| Crystal | Case | Functional | Remark | C_Q(¹⁷O) [MHz] | Quadrupolar asymmetry parameter η$_{Q}$ |
|---|---|---|---|---|---|
| amorphous InGaZnO4 of low density (5.24 g/cm³) | O atom (bonded to 2 In and 1 Ga; 2.85 Å from the defect) at an O vacancy holding one H (charge +1; as H on metal; the missing O was bonded to 2 In and 1 Ga; nearest metals Ga at 1.8 Å, In at 2.3 Å, In at 2.4 Å, Ga at 3.3 Å and In at 3.4 Å) | r2SCAN | such values missed their lab check; a learned potential made the glass | 5.00 | 0.56 |